{"formula": "Ca2HNaO9Si3", "sg": "P-1", "xc": "r2SCAN", "average atomic basin volume of sodium from Bader analysis [Å^3]": 8.2, "average atomic basin volume of calcium from Bader analysis [Å^3]": 11.9, "average atomic basin volume of hydrogen from Bader analysis [Å^3]": 1.2, "average atomic basin volume of silicon from Bader analysis [Å^3]": 2.8, "average atomic basin volume of oxygen from Bader analysis [Å^3]": 16.6}
{"formula": "RhCmO3", "sg": "Pnma", "xc": "r2SCAN", "average atomic basin volume of rhodium from Bader analysis [Å^3]": 11.6, "average Bader volume of Cm [Å^3]": 15.9, "average atomic basin volume of oxygen from Bader analysis [Å^3]": 10.9}
{"formula": "L12 Co3V", "xc": "r2SCAN", "average atomic basin volume of vanadium from Bader analysis [Å^3]": 9.0, "average atomic basin volume of cobalt from Bader analysis [Å^3]": 11.4}
{"formula": "KNbO7Se2", "sg": "Cmc2_1", "xc": "r2SCAN+rVV10", "average atomic basin volume of potassium from Bader analysis [Å^3]": 19.4, "average atomic basin volume of niobium from Bader analysis [Å^3]": 9.1, "average atomic basin volume of selenium from Bader analysis [Å^3]": 14.1, "average atomic basin volume of oxygen from Bader analysis [Å^3]": 15.0}
{"formula": "Sr(H2PO2)2 (strontium hypophosphite)", "sg": "C2/c", "xc": "r2SCAN+rVV10", "average atomic basin volume of strontium from Bader analysis [Å^3]": 16.6, "average atomic basin volume of hydrogen from Bader analysis [Å^3]": 9.9, "average atomic basin volume of phosphorus from Bader analysis [Å^3]": 4.6, "average atomic basin volume of oxygen from Bader analysis [Å^3]": 16.4}
{"formula": "RbCmS2", "sg": "P6_3/mmc", "xc": "r2SCAN+rVV10", "average atomic basin volume of rubidium from Bader analysis [Å^3]": 27.7, "average Bader volume of Cm [Å^3]": 19.8, "average atomic basin volume of sulfur from Bader analysis [Å^3]": 32.4}
{"formula": "Pt4Rh", "sg": "I4/m", "xc": "r2SCAN", "average atomic basin volume of rhodium from Bader analysis [Å^3]": 13.4, "average atomic basin volume of platinum from Bader analysis [Å^3]": 15.5}
{"formula": "C9H16O", "sg": "P31", "xc": "r2SCAN+rVV10", "average atomic basin volume of carbon from Bader analysis [Å^3]": 8.1, "average atomic basin volume of hydrogen from Bader analysis [Å^3]": 6.4, "average atomic basin volume of oxygen from Bader analysis [Å^3]": 15.5}
{"formula": "Bi2Pd8Se", "sg": "Immm", "xc": "r2SCAN", "average atomic basin volume of palladium from Bader analysis [Å^3]": 17.3, "average atomic basin volume of bismuth from Bader analysis [Å^3]": 19.6, "average atomic basin volume of selenium from Bader analysis [Å^3]": 15.7}
{"formula": "YNi2Sn2", "sg": "I4/mmm", "xc": "r2SCAN", "average atomic basin volume of yttrium from Bader analysis [Å^3]": 17.2, "average atomic basin volume of nickel from Bader analysis [Å^3]": 16.2, "average atomic basin volume of tin from Bader analysis [Å^3]": 24.0}
{"formula": "CoGaSc", "sg": "P-62m", "xc": "r2SCAN", "average atomic basin volume of scandium from Bader analysis [Å^3]": 10.8, "average atomic basin volume of cobalt from Bader analysis [Å^3]": 17.8, "average atomic basin volume of gallium from Bader analysis [Å^3]": 17.7}
{"formula": "I6InNaPb2", "sg": "R3", "xc": "r2SCAN+rVV10", "average atomic basin volume of sodium from Bader analysis [Å^3]": 10.3, "average atomic basin volume of lead from Bader analysis [Å^3]": 27.0, "average atomic basin volume of indium from Bader analysis [Å^3]": 32.0, "average atomic basin volume of iodine from Bader analysis [Å^3]": 53.3}
{"formula": "Ir5PdV2", "sg": "Amm2", "xc": "r2SCAN", "average atomic basin volume of vanadium from Bader analysis [Å^3]": 8.6, "average atomic basin volume of iridium from Bader analysis [Å^3]": 15.9, "average atomic basin volume of palladium from Bader analysis [Å^3]": 14.0}
{"formula": "CoO (cobalt monoxide)", "sg": "R-3m", "xc": "r2SCAN+U", "average atomic basin volume of cobalt from Bader analysis [Å^3]": 8.7, "average atomic basin volume of oxygen from Bader analysis [Å^3]": 10.6}
{"formula": "Y4Ga6Al7", "sg": "Im-3m", "xc": "r2SCAN", "average atomic basin volume of yttrium from Bader analysis [Å^3]": 16.0, "average atomic basin volume of gallium from Bader analysis [Å^3]": 24.9, "average atomic basin volume of aluminum from Bader analysis [Å^3]": 15.6}
{"formula": "Ag2Au2Pd", "sg": "P-1", "xc": "r2SCAN", "average atomic basin volume of palladium from Bader analysis [Å^3]": 16.3, "average atomic basin volume of silver from Bader analysis [Å^3]": 15.6, "average atomic basin volume of gold from Bader analysis [Å^3]": 18.4}
{"formula": "Ca3Ir2Sn4", "sg": "C2/m", "xc": "r2SCAN", "average atomic basin volume of calcium from Bader analysis [Å^3]": 14.8, "average atomic basin volume of iridium from Bader analysis [Å^3]": 30.6, "average atomic basin volume of tin from Bader analysis [Å^3]": 29.8}
{"formula": "Ba2SnBi2", "sg": "Cmc21", "xc": "r2SCAN+rVV10", "average atomic basin volume of barium from Bader analysis [Å^3]": 30.9, "average atomic basin volume of tin from Bader analysis [Å^3]": 36.2, "average atomic basin volume of bismuth from Bader analysis [Å^3]": 50.1}
{"formula": "BiCa2Ga3Pt4", "sg": "P-4m2", "xc": "r2SCAN", "average atomic basin volume of calcium from Bader analysis [Å^3]": 13.8, "average atomic basin volume of platinum from Bader analysis [Å^3]": 25.7, "average atomic basin volume of gallium from Bader analysis [Å^3]": 15.0, "average atomic basin volume of bismuth from Bader analysis [Å^3]": 23.6}
{"formula": "Pd3Pt2In4", "sg": "C2/m", "xc": "r2SCAN", "average atomic basin volume of palladium from Bader analysis [Å^3]": 17.6, "average atomic basin volume of platinum from Bader analysis [Å^3]": 20.9, "average atomic basin volume of indium from Bader analysis [Å^3]": 15.3}
{"formula": "B2Co7Y3", "sg": "R-3m", "xc": "r2SCAN", "average atomic basin volume of yttrium from Bader analysis [Å^3]": 14.1, "average atomic basin volume of cobalt from Bader analysis [Å^3]": 14.1, "average atomic basin volume of boron from Bader analysis [Å^3]": 8.9}
{"formula": "RbAlP2O7", "sg": "P-1", "xc": "r2SCAN", "average atomic basin volume of rubidium from Bader analysis [Å^3]": 25.4, "average atomic basin volume of aluminum from Bader analysis [Å^3]": 3.2, "average atomic basin volume of phosphorus from Bader analysis [Å^3]": 2.7, "average atomic basin volume of oxygen from Bader analysis [Å^3]": 15.2}
{"formula": "FeTi8V2", "sg": "C2/m", "xc": "r2SCAN", "average atomic basin volume of titanium from Bader analysis [Å^3]": 14.5, "average atomic basin volume of vanadium from Bader analysis [Å^3]": 20.6, "average atomic basin volume of iron from Bader analysis [Å^3]": 23.0}
{"formula": "NaO4PtTl", "sg": "Imma", "xc": "r2SCAN", "average atomic basin volume of sodium from Bader analysis [Å^3]": 9.6, "average atomic basin volume of thallium from Bader analysis [Å^3]": 17.6, "average atomic basin volume of platinum from Bader analysis [Å^3]": 13.0, "average atomic basin volume of oxygen from Bader analysis [Å^3]": 14.5}